DFT results

Sn3TiTe8 [R-3m, rhombohedral]
functional: r2SCAN+D3(BJ)
E_form: -0.3 eV atom⁻¹

WPt5Zn4 [P4/mmm, tetragonal], (110) slab, film 5.9 angstroms in thickness
functional: PET-OMat-S (machine-learned potential)
γ_surf: 1.7 J m-2

V3Cr4 [R3m], (11-20) surface, 10.1 Å film
functional: PBEsol
γ_surf: 3.3 J m-2

BaMg2Au [Cmcm, orthorhombic]
functional: PBEsol
lowest optical phonon frequency at Γ (imaginary shown as negative): 50.24 1/cm

LaFeSn3 [I4mm], (100) surface, 4.7 Å film
functional: PBEsol
net magnetic moment μ: 0.5 Bohr magnetons per atom

MnNi4Si6 [I-42m, tetragonal]
functional: r²SCAN
net magnetic moment μ: 0.4 Bohr magnetons per atom

ScPd4ZnGa2 [Immm, orthorhombic]
functional: LDA
remark: doubtful: it includes the strain energy of another functional's geometry
E_form: -0.7 eV atom⁻¹

Pt3NiCuAl7 [Amm2, orthorhombic], Ni(Pt)⁰ center (next to 7 Al and 1 Ni), 24-atom supercell, elemental reference states
functional: optB88-vdW
remark: doubtful: it includes the strain energy of another functional's geometry
defect formation energy: 1.2 eV

Hf2VSnS8 [P2/m, monoclinic]
functional: rVV10
remark: without LO-TO splitting
maximum zone-center phonon frequency (no LO-TO splitting): 334 1/cm

SiSn [P2/m, monoclinic], Si(Sn)⁰ center (next to 4 Sn), supercell of 24 atoms
functional: LDA
N(E) within ~0.4 eV of E_F: 0.133 states/eV per atom

ferroelectric lithium metaniobate [R3c, rhombohedral], As(Li) center, sublattice concentration 1/8
functional: r²SCAN
lattice constant a: 5.227 Å
lattice parameter c: 13.92 Å
⟨d_NN⟩ (dopant site, 6-fold coordination): 2.130 Å
volume change per atom: 3.777 %

Ag3Pd3Cd2 [Fmmm, orthorhombic]
functional: MS2
N(E) within ~0.4 eV of E_F: 0.260 states/eV per atom

Fe4Si7Ge [Imm2, orthorhombic]
functional: optPBE-vdW
E_form: -0.1 eV atom⁻¹

Pt2Si [P31m], Pb substituting for Si (site 1 of 2), 1 in 9
functional: PBEsol
N(E) within ~0.4 eV of E_F: 0.193 states/eV per atom

InBiO4 [P2/c, monoclinic], N(O) center (next to 2 Bi and 1 In), sublattice concentration 1/16
functional: r²SCAN
lattice constant a: 4.932 Å
b lattice parameter: 5.923 Å
lattice parameter c: 5.428 Å
⟨d_NN⟩ (dopant site, 3-fold coordination): 2.201 Å
volume change per atom: 1.159 %

SiO2 [C2/c], Br substituting for O (site 1 of 3), 2.78% Br
functional: PBEsol
total spin moment per cell: 1 μ_B
maximum local spin moment: 0.134 μ_B

Mn5Al [Cmmm], (100) surface, 3.9 Å film
functional: HSEsol
N(E) within ~0.2 eV of E_F: 0.404 states/eV per atom
spin polarization near E_F: -32.03 %
maximum local spin moment: 3.813 μ_B

InSeS [P2_1/c, monoclinic], H(i)⁰ center, supercell of 24 atoms
functional: AM05
calculated largest gap near E_F: 0.625 eV
calculated HOMO-LUMO gap: 0.000 eV

Ta2Pt4Ni3 [C2/m]
functional: SG4
N(E) within ~0.2 eV of E_F: 0.778 states/eV per atom

In3AlSb4 [Fmm2, orthorhombic]
functional: PBEsol+D3
volume per atom: 33 Å3/atom

europium(III) oxybromide (EuOBr) [P4/nmm, tetragonal]
functional: HSE06
remark: doubtful: it includes the strain energy of another functional's geometry
E_form: -2.6 eV atom⁻¹

GaAl3P2As2 [Cmm2], Sn substituting for Ga, 1 in 4
functional: r2SCAN+D3(BJ)-ATM
substitution energy E_sub: 1.8 eV

In3Al2AsSb4 [C2], (100) surface, 14.9 Å film
functional: HISS
ionization energy: 5.3 eV

W3Mo5 [P4mm, tetragonal]
functional: HSE12
N(E) within ~0.4 eV of E_F: 0.353 states/eV per atom

LaIrSbO [P4/nmm, tetragonal], Ir(La)⁰ center, 32-atom supercell, elemental reference states
functional: PET-MAD-S 1.6 (machine-learned potential)
defect formation energy: 7.0 eV

Pt6Ga8Si [R-3, rhombohedral]
functional: r2SCAN+SOC
N(E) within ~0.4 eV of E_F: 0.196 states/eV per atom

MgZrCo2 [Fm-3m, cubic], (110) slab, film 8.6 angstroms in thickness
functional: r2SCAN+rVV10
vacuum work function: 4.2 eV

Cd3HgZn2Te6 [P1, triclinic]
functional: DD-PBE0
calculated largest gap near E_F: 0.845 eV
calculated HOMO-LUMO gap: 0.845 eV

In5AlP5Sb [P3m1, trigonal], P(In)⁰ center (site 1 of 5), 48-atom supercell, elemental reference states
functional: LDA
remark: doubtful: it includes the strain energy of another functional's geometry
defect formation energy: 2.1 eV

SrRu2IrGa4 [R-3m, rhombohedral]
functional: optB88-vdW
N(E) within ~0.4 eV of E_F: 0.538 states/eV per atom

RuCoNi [Pmm2], (010) surface, 12.5 Å film
functional: PBEsol
net magnetic moment μ: 0.6 Bohr magnetons per atom

MgCu2SiS4 [I-42m, tetragonal], (100) slab, film 8.1 angstroms in thickness
functional: PBEsol
conduction band minimum below the vacuum level: 4.7 eV